Simulation summary

Task: estimate the OFR2 result for the (101) Cr<sub>8</sub>Rh surface (#139) (8.1 Å thick film).
Answer: work function 3.99 eV

Q: What does DFT (r2SCAN) give for the (0001) Ta<sub>2</sub>Co<sub>3</sub>Au<sub>2</sub> surface (#166) (13.3 Å thick film) (remark: doubtful)?
A: The work function is 4.81 eV.

Q: What does DFT (r2SCAN) give for the (010) NbCoB<sub>2</sub> surface (#62) (7.9 Å thick film)?
A: The work function is 4.47 eV.

Q: What does TM give for the (100) Mg<sub>2</sub>Ir<sub>2</sub>Si surface (#127) (9.1 Å thick film)?
A: The work function is 4.01 eV.

Q: What does r2SCAN+SOC give for the (101) WMo<sub>4</sub>Si<sub>3</sub> surface (#140) (8.7 Å thick film)?
A: The work function is 4.44 eV.

Q: What does hybrid DFT (HSE06) give for the (110) Ta<sub>3</sub>Ru<sub>4</sub>Al surface (#123) (6.5 Å thick film)?
A: The work function is 4.73 eV.

Task: estimate the N12 result for the (110) surface of Sc3Se (I-4) (7.8 Å film) (remark: doubtful: the result may have an error that comes from the set-up or the analysis).
Answer: work function 2.64 eV

Q: What does DFT-PBEsol give for the (11-20) surface of VNbCSn (P-6m2) (6.3 Å film)?
A: The work function is 3.96 eV.

Q: What does DFT (LDA) give for the (100) surface of Ag3Cu (P4/nmm) (5.7 Å film)?
A: The work function is 4.46 eV.

Q: What does hybrid DFT (HSE06) give for the (110) GdHg surface (#221) (13.1 Å thick film)?
A: The work function is 3.46 eV.

Q: What does DFT-PBEsol give for the (010) Pd<sub>4</sub>Au<sub>3</sub> surface (#71) (5.9 Å thick film)?
A: The work function is 5.29 eV.

Task: estimate the DFT-PBEsol result for the (100) Sc<sub>2</sub>MnGe<sub>2</sub> surface (#127) (13.0 Å thick film) (remark: not the ground state).
Answer: work function 3.53 eV

Task: estimate the DFT-PBEsol result for the (100) surface of ZrAgAl (I4mm) (10.6 Å film).
Answer: work function 3.89 eV

Q: What does hybrid DFT (HSE06) give for the (010) PtPd<sub>5</sub>GeSi<sub>2</sub> surface (#38) (5.6 Å thick film) (remark: doubtful: the k-mesh, or the interpolation on it, may be too coarse)?
A: The work function is 4.62 eV.

Task: estimate the HSEsol result for the (110) surface of Ti3MoN2 (C2/m) (11.3 Å film).
Answer: work function 3.31 eV

Q: What does PBEsol+D3(BJ) give for Ge substituting for Ga (site 3 of 3) in a sheet of InGa3Se4 (1 in 12)?
A: The work function is 4.39 eV.